First-principles data

Q: What does LAK on r2SCAN geometries give for a Ga atom (bonded to 4 O; 3.99 Å from the defect) at interstitial H (charge +1; as a hydroxyl; nearest metals Zn at 2.3 Å, Ga at 2.4 Å, In at 2.5 Å, In at 2.8 Å and Zn at 3.0 Å) in a-InGaZnO4 (cooling rate 3 K/ps) (remark: such values missed their lab check; a learned potential made the glass; includes a lasting rearrangement of the glass)?
A: The ⁷¹Ga quadrupolar coupling constant C_Q is 24.0 MHz.